Simulation summary

Compound; Space group; Case; Method; Strain along the plane normal under 1.4% shear [%]; Strain along the plane normal under 3.5% shear [%]; Strain along the plane normal under 7% shear [%]; Strain along the plane normal under 10.5% shear [%]; Strain along the plane normal under 14% shear [%]; Strain along the plane normal under 17.5% shear [%]
cubic CZr; Fm-3m; fully relaxed (001)[110] shear deformation; DFT-r2SCAN; 0.0; 0.0; 0.1; 0.3; 0.6; 1.0